Simulation summary

r2SCAN predicts that perovskite LiNiH3 has a D_calc of 3.43 g/cc, a cohesive energy of the solid of 2.93 eV per atom and a N(EF) of 0.14 per eV per atom. r2SCAN predicts that Sr2MgMn3Sb4 (C2) has a D_calc of 4.90 g/cc, an E_compound − E_competing phases of 5 meV atom⁻¹ and a cohesive energy of the solid of 3.26 eV per atom. In experiments on MnFe2O4 (spinel, Fd-3m), the density is 4.87 g/cm³ (X-ray density). r2SCAN+U gives MnFe2O4 (No. 74) a D_calc of 4.94 g/cc. r2SCAN gives W2CoB2 (No. 71) (spin polarisation off) a D_calc of 14.65 g/cc, a cohesive energy of the solid of 7.03 eV per atom and a N(EF) of 0.471 per eV per atom.